First-principles data

## α-cristobalite SiO2(101) with 4.9 single silanols per nm², band of the bend of CH bonded to two C and Hf (mixed with the C-C stretch of CH bonded to two C and Hf; skeletal bend at Hf bonded to six C and two O; the 4th highest in wavenumber of 7 such; one mode per cell) at the reacting site after the step O-H* + Hf(MeCp)2Me(OMe) → O-Hf(MeCp)Me(OMe)* + MeCpH, 1.6 nm² cell
DFT-PBEsol results
remark: such values missed their lab check in r2SCAN+rVV10; the product may have lower forms
ν̃_harm: 930 cm⁻¹